compound; method; remark; result
P6₃/mmc K₃Sb(0001)/P3̄m1 Hf₂N₂S(0001) junction; r²SCAN+rVV10; -; "ideal work of separation 0.36 J m⁻²; shortest interfacial contact distance 3.25 Å; interfacial dipole energy -1.93 eV"
P3̄m1 PdTe₂(0001)/Cmc2₁ Cs₂S₃(110) junction; r²SCAN+rVV10; this method failed a lab check: work of separation; ideal work of separation 0.30 J m⁻²
R3̄m SrCeN₂(101̄4)/I4/mmm Ba₄As₂O(001) junction; r²SCAN+rVV10; -; "ideal work of separation 0.58 J m⁻²; shortest interfacial contact distance 2.70 Å; interfacial dipole energy -0.39 eV"
Ti(0001)/orthorhombic perovskite-structured SrHfO₃(001); r²SCAN+rVV10; this method failed a lab check: a work of adhesion's change between two substrates; "ideal work of separation 2.36 J m⁻²; W_adh (upper limit 2 × metal surface energy) 2.36 J m⁻²; wetting angle 91 deg"
Pm-3m Sc3InN(111) on R3m MoS2(0001); r²SCAN+rVV10; this method failed a lab check: work of separation; ideal work of separation 1.85 J m⁻²
F4̄3m InP(100)/P4/nmm BaZrN₂(001) junction; r²SCAN+rVV10; -; "ideal work of separation 1.60 J m⁻²; shortest interfacial contact distance 1.72 Å; interfacial dipole energy 4.15 eV"
I4₁md NbP(101)/F4̄3m CdSe(110) junction; r²SCAN+rVV10; this method failed a lab check: work of separation; ideal work of separation 1.67 J m⁻²
P3̄m1 SrMg₂N₂(0001)/R3̄m Sb₂Te₃(0001) junction; r²SCAN+rVV10; -; "ideal work of separation 0.49 J m⁻²; shortest interfacial contact distance 2.99 Å; interfacial dipole energy -0.71 eV"
Pm3̄m PrCd(111)/C2/c Nb₂O₅(100) junction; r²SCAN+rVV10; this method failed a lab check: work of separation; ideal work of separation 1.90 J m⁻²
Immm Sr₂PdO₃(001)/C2/m Y₂Si₂O₇(110) junction; r²SCAN+rVV10; -; "ideal work of separation 0.89 J m⁻²; shortest interfacial contact distance 2.22 Å; interfacial dipole energy -1.83 eV"
Pm3̄m CoAl(100)/Fm3̄m GeTe(100) junction; r²SCAN+rVV10; this method failed a lab check: work of separation; ideal work of separation 3.57 J m⁻²
Ir(001)/fluorite-structured CeO₂(110); r²SCAN+rVV10; this method failed a lab check: a work of adhesion's change between two substrates; "ideal work of separation 2.11 J m⁻²; W_adh (upper limit 2 × metal surface energy) 2.11 J m⁻²; wetting angle 114 deg"
I4̄2d AgAlTe₂(103)/I4̄2d AgGaTe₂(103) junction, lattice match 3; r²SCAN+rVV10; -; "work of separation W_sep 1.13 J m⁻²; shortest interfacial contact distance 2.61 Å; dipole at the interface 0.40 eV"
Cd(0001)/ZrO₂(210) (polar orthorhombic hafnia type); r²SCAN+rVV10; this method failed a lab check: a work of adhesion's change between two substrates; "ideal work of separation 0.70 J m⁻²; W_adh (upper limit 2 × metal surface energy) 0.70 J m⁻²; wetting angle 58 deg"
I-42m Cu2ZnGeS4(001) on Pmc21 InGaN2(010) [wurtzite (10-10)]; r²SCAN+rVV10; -; "ideal work of separation 1.18 J m⁻²; shortest interfacial contact distance 1.92 Å; interfacial dipole energy -0.02 eV"
Pnma Pd₃B(001)/Pnma SrRuO₃(100) junction; r²SCAN+rVV10; -; "ideal work of separation 2.07 J m⁻²; shortest interfacial contact distance 1.35 Å; work function of the film minus that of the substrate 0.04 eV"
Ag(111)/tugarinovite-structured MoO₂(100); r²SCAN+rVV10; -; "ideal work of separation 1.02 J m⁻²; W_adh (upper limit 2 × metal surface energy) 1.02 J m⁻²; wetting angle 100 deg; metal–substrate distance 2.11 Å"
P63/mmc Ti(0001) on P6/mmm MgB2(10-11); r²SCAN+rVV10; -; "ideal work of separation 3.91 J m⁻²; shortest interfacial contact distance 2.17 Å; work function of the film minus that of the substrate 1.09 eV"
Fm3̄m LiBr(100)/P2₁/c HfO₂(101̄) junction; r²SCAN+rVV10; -; "ideal work of separation 0.74 J m⁻²; shortest interfacial contact distance 1.82 Å; interfacial dipole energy -0.18 eV"
Pm3̄m NdZn(110)/P6̄2m SrAs(101̄0) junction; r²SCAN+rVV10; this method failed a lab check: work of separation; ideal work of separation 1.45 J m⁻²
Au(001)/B-terminated rhenium diboride-structured ReB₂(0001); r²SCAN+rVV10; -; "ideal work of separation 1.66 J m⁻²; W_adh (upper limit 2 × metal surface energy) 1.66 J m⁻²; wetting angle 79 deg; metal–substrate distance 2.15 Å"
Pnma Bi₂S₃(100)/P4/nmm LaOF(100) junction; r²SCAN+rVV10; -; "ideal work of separation 0.58 J m⁻²; shortest interfacial contact distance 2.31 Å; interfacial dipole energy 1.33 eV"
Ta(110)/Sn-terminated 211 MAX-structured Ti₂SnC(0001); r²SCAN+rVV10; -; "ideal work of separation 3.76 J m⁻²; W_adh (upper limit 2 × metal surface energy) 3.76 J m⁻²; wetting angle 72 deg; metal–substrate distance 2.36 Å"
Ag(111)/B-terminated CuAl2-structured W₂B(001); r²SCAN+rVV10; -; "ideal work of separation 2.45 J m⁻²; W_adh (upper limit 2 × metal surface energy) 2.45 J m⁻²; wetting angle 11 deg; metal–substrate distance 1.81 Å"